DFT results

InGa$_{5}$P$_{4}$As$_{2}$ [No. 6], Te$_\text{As}$ (next to 2 Ga and 2 In), 1-in-4 replacement; HSE06; calculated electronic gap between occupied and empty levels 0.000 eV